1. ThCuAsO (space group P4/nmm, no. 129), (100)-oriented surface, 5.9 Å slab: r²SCAN γ_surf 1.51 J m⁻²
2. CaRhSb2 (space group P4/nmm), (100) surface, 10.8 Å film: HSE06 (remark: doubtful: it includes the strain energy of another functional's geometry) γ_surf 0.70 J m⁻²
3. RuCoCuAl (space group F-43m, no. 216), (110)-oriented surface, 6.1 Å slab: HSE06 (remark: doubtful: it includes the strain energy of another functional's geometry) γ_surf 1.68 J m⁻²
4. Mg3YSc3 (space group P63/m), (0001) surface, 13.1 Å film: OFR2 (remark: doubtful: it includes the strain energy of another functional's geometry) γ_surf 1.07 J m⁻²
5. MgIr2Sn2 (space group P-3m1, no. 164), (0001)-oriented surface, 10.8 Å slab: HSE06 (remark: doubtful: it includes the strain energy of another functional's geometry) γ_surf 0.97 J m⁻²
6. Ti2Co6B (space group Fm-3m, no. 225), (111)-oriented surface, 16.7 Å slab: PET-OMat-S (machine-learned potential) γ_surf 2.49 J m⁻²
7. HfZr2NbN4 (space group P4/mmm, no. 123), (110)-oriented surface, 4.5 Å slab: HSE06 (remark: doubtful: it includes the strain energy of another functional's geometry) γ_surf 1.49 J m⁻²
8. MgLaZnIn2 (space group I-4m2, no. 119), (100)-oriented surface, 4.5 Å slab: PBEsol γ_surf 0.95 J m⁻²
9. YScAs (space group P4/nmm, no. 129), (001)-oriented surface, 15.5 Å slab: HSE06 (remark: doubtful: it includes the strain energy of another functional's geometry) γ_surf 1.03 J m⁻²
10. CoNi4Cu (space group P4/mmm, no. 123), (101)-oriented surface, 9.6 Å slab: EAM (force field) γ_surf 2.00 J m⁻²
11. ordered Mg0.5Zn0.5Se (space group Pmn2_1, no. 31), (100)-oriented surface, 8.2 Å slab: PBEsol γ_surf 0.44 J m⁻²
12. V4ZnAlC2 (space group P-6m2, no. 187), (11-20)-oriented surface, 5.8 Å slab: LDA (remark: doubtful: it includes the strain energy of another functional's geometry) γ_surf 3.35 J m⁻²
13. Zr4PtSi (space group P4/mcc, no. 124), (101)-oriented surface, 8.3 Å slab: WC (remark: doubtful: it includes the strain energy of another functional's geometry) γ_surf 2.07 J m⁻²
14. MgIrP (space group P21/c), (010) surface, 5.2 Å film: PET-MAD-S 1.6 (machine-learned potential) γ_surf 1.46 J m⁻²
15. TiTaW2 (space group F-43m, no. 216), (110)-oriented surface, 11.2 Å slab: HSE12s+SOC (remark: doubtful: it includes the strain energy of another functional's geometry) γ_surf 2.91 J m⁻²
16. Ho2O3 (space group P-3m1), (11-20) surface, 5.4 Å film: PBEsol (remark: not the ground state) γ_surf 1.51 J m⁻²